{"formula": "FeNbTe5", "sg": "No. 11", "xc": "r2SCAN+rVV10", "Fe-site μ_spin magnitude (incl. SOC) [μ_B]": 3.15}
{"formula": "RbK2Mg2Cl7", "sg": "No. 139", "xc": "r2SCAN+rVV10", "average volume per atom [Å³/atom]": 25.8}
{"formula": "ThO2", "sg": "No. 62", "xc": "r²SCAN", "electron effective mass m* [m₀]": 1.80}
{"formula": "La6AlSn", "sg": "No. 123", "xc": "r²SCAN", "bulk modulus K [GPa]": 41}
{"formula": "Ba2RuO3", "sg": "No. 71", "xc": "r2SCAN shifted to the HSE06 gap", "refractive index along the a axis at 589 nm": 2.78, "refractive index along the b axis at 589 nm": 2.87, "refractive index at 589 nm for light polarized along c": 2.46}
{"formula": "Pd2PtAg6", "sg": "No. 12", "xc": "r²SCAN", "imaginary part of the interband dielectric function at 3 eV": 9.2, "imaginary part of the interband dielectric function at 5 eV": 4.2}
{"formula": "beta-Rh2As", "xc": "r²SCAN", "imaginary part of the interband dielectric function at 0.5 eV": 50, "imaginary part of the interband dielectric function at 0.75 eV": 53, "imaginary part of the interband dielectric function at 1 eV": 34, "imaginary part of the interband dielectric function at 1.25 eV": 26, "imaginary part of the interband dielectric function at 1.5 eV": 22, "imaginary part of the interband dielectric function at 2 eV": 23}
{"formula": "Zr2Ru5AlB2", "sg": "P4/mbm", "xc": "r²SCAN", "imaginary part of the interband dielectric function at 3 eV": 20, "imaginary part of the interband dielectric function at 5 eV": 12}
{"formula": "Bi2VO5", "sg": "No. 40", "xc": "r2SCAN+U", "per-atom electron population of the occupied Bi(6s) states": 1.8, "Bi 6s-band center vs. VBM (occupied states) [eV]": -9.50, "per-atom electron population of the occupied Bi(6p) states": 1.3, "Bi 6p-band center vs. VBM (occupied states) [eV]": -5.04, "per-atom electron population of the occupied V(3d) states": 3.0, "V 3d-band center vs. VBM (occupied states) [eV]": -3.94}
{"formula": "Rb2MnCrS4", "sg": "No. 70", "xc": "HSE", "theoretical Eg^dir [eV]": 1.93}
{"formula": "Tl3MnSb2Se6", "sg": "No. 12", "xc": "r2SCAN+rVV10", "ρλ product along the least favorable axis [×10⁻¹⁶ Ω m²]": 46.9, "spin polarization of the current [%]": 88}
{"formula": "SrY4Rh5", "sg": "P4/mmm", "xc": "r²SCAN", "ρλ product along the least favorable axis [×10⁻¹⁶ Ω m²]": 19.4}